Compound  Symmetry  Functional  Theoretical direct band gap [eV]
calcite-type FeBO₃  R-3c  vdW-DF3-opt2  0.71